Calculated properties

| Crystal | Space group | Case | Functional | Remark | Result |
|---|---|---|---|---|---|
| MnNiP | P-62m | - | LDA | - | density of states within about 0.2 eV of the Fermi level 0.760 states/eV per atom; spin polarisation near the Fermi level -35.30 %; largest spin moment on one atom 1.977 μB |
| As2RuFeO6 | R3m | - | PBEsol | doubtful | density of states within about 0.2 eV of the Fermi level 0.611 states/eV per atom; spin polarisation near the Fermi level 25.28 %; largest spin moment on one atom 3.286 μB |
| InBi | P4/nmm | -1.2% strain applied along the [001] axis | r²SCAN+D3(BJ) | doubtful | density of states within about 0.2 eV of the Fermi level 0.268 states/eV per atom |
| ordered Hf0.5Zr0.5N | P-6m2 | - | WC | - | density of states within about 0.2 eV of the Fermi level 0.284 states/eV per atom; mean Fermi velocity 5.690 10⁵ m/s |
| Th2BiO2I | P4mm | - | LDA | - | density of states within about 0.2 eV of the Fermi level 0.093 states/eV per atom |
| CdInTeSe | P4/mmm | +4.5% strain applied along the [110] axis | r2SCAN | - | density of states within about 0.2 eV of the Fermi level 0.229 states/eV per atom; mean Fermi velocity 10.70 10⁵ m/s |
| MoVSe4 | Cmmm | - | r²SCAN+rVV10 | - | density of states within about 0.2 eV of the Fermi level 0.699 states/eV per atom; spin polarisation near the Fermi level 16.95 %; largest spin moment on one atom 1.376 μB |
| TiMoGe2Si2 | C2 | +2.4% biaxial strain in the (100) plane | optB86b-vdW | - | density of states within about 0.2 eV of the Fermi level 0.447 states/eV per atom |
| Ta2NbAl6 | C222 | - | PBEsol | - | density of states within about 0.2 eV of the Fermi level 0.721 states/eV per atom |
| AgTe3 | Im-3m | +0.75% strain applied along the [111] axis | LDA | doubtful | density of states within about 0.2 eV of the Fermi level 0.383 states/eV per atom; mean Fermi velocity 8.461 10⁵ m/s |
| monoclinic TiO | - | - | r2SCAN | - | density of states within about 0.2 eV of the Fermi level 0.355 states/eV per atom |
| TaSiC2 | P3m1 | - | LDA | - | density of states within about 0.2 eV of the Fermi level 0.498 states/eV per atom; mean Fermi velocity 3.310 10⁵ m/s |
| NbSnSe2Te2 | - | two-dimensional structure | PBEsol | - | density of states within about 0.2 eV of the Fermi level 0.439 states/eV per atom |
| YNi2B2C | I4/mmm | +1.5% (110) biaxial strain | PBEsol | - | density of states within about 0.2 eV of the Fermi level 0.485 states/eV per atom; energy relative to the unstrained cell 5.722 meV/atom; mean in-plane stress, positive in tension 5.676 GPa |
| ordered Ba0.5Ca0.5PbO3 | P4/mmm | - | r2SCAN | doubtful | density of states within about 0.2 eV of the Fermi level 0.043 states/eV per atom |
| SrZn2Ag | P4/mmm | - | PBE+D3(BJ) | - | density of states within about 0.2 eV of the Fermi level 0.528 states/eV per atom; mean Fermi velocity 5.206 10⁵ m/s |
| CdSnSSe | Amm2 | pressurized to 6 GPa | optB86b-vdW | - | density of states within about 0.2 eV of the Fermi level 0.231 states/eV per atom; mean Fermi velocity 4.888 10⁵ m/s |
| Au | - | ε_biax = +1.6% in the (001) plane, all other strains zero | revPBE | - | density of states within about 0.2 eV of the Fermi level 0.293 states/eV per atom; mean Fermi velocity 13.47 10⁵ m/s; energy relative to the unstrained cell 8.380 meV/atom; mean in-plane stress, positive in tension 4.316 GPa |
| Ti2CO | R-3m | -2% (11-20) biaxial strain | LDA | - | density of states within about 0.2 eV of the Fermi level 0.394 states/eV per atom |
| RhO2 | P42/mnm | - | r2SCAN | - | density of states within about 0.2 eV of the Fermi level 0.592 states/eV per atom |
| NiAu2InSn | P3m1 | - | PBE | doubtful | density of states within about 0.2 eV of the Fermi level 0.428 states/eV per atom |
| cubic SrNbO3 | - | -0.5% strain applied along the [110] axis | LDA | - | density of states within about 0.2 eV of the Fermi level 0.226 states/eV per atom; energy relative to the unstrained cell 0.175 meV/atom; uniaxial stress, positive in tension -0.930 GPa |
| B2 LaMg | - | - | PBEsol | - | density of states within about 0.2 eV of the Fermi level 1.004 states/eV per atom; mean Fermi velocity 3.751 10⁵ m/s; Drude plasma energy (mean over directions) 3.837 eV; resistivity times mean free path, ρλ (mean over directions) 14.40 10⁻¹⁶ Ω m² |
| ordered NbMoS2.5Se1.5 | - | two-dimensional structure | rSCAN | - | density of states within about 0.2 eV of the Fermi level 0.501 states/eV per atom |